r2SCAN run on SrSnP (100) surface (space group P4/nmm), 6.5 Å thick layer (remark: doubtful: it includes the strain energy of another functional's geometry) finished: surface energy γ = 0.7 J/m^2
PBEsol run on Ti4VCN4 (001) surface (space group Immm), 7.4 Å thick layer finished: surface energy γ = 3.1 J/m^2
PBEsol run on beta-SbO2 (100) surface (space group C2/c), 8.7 Å thick layer finished: surface energy γ = 1.4 J/m^2
PBEsol run on C49 TiSi2 (100) surface, 5.3 Å thick layer finished: surface energy γ = 2.3 J/m^2